r2SCAN ΔSCF on HSE06 geometries gives an O atom (bonded to 4 Hf at 2.13 to 2.37 Å; 2.1 Å from the defect's centre; 5.2 Å into the monoclinic HfO2 from the interface) at an O vacancy (charge +2; 5.9 Å into the monoclinic HfO2 from the interface) in a stack of amorphous SiO$_{2}$ with a monoclinic HfO$_{2}$(001) overlayer (remark: atoms' shifts narrowly missed their lab check; one small model of the interface) a core-level O 1s binding-energy shift (relative to the mean line inside the monoclinic HfO2 without the defect) of 1.08 eV.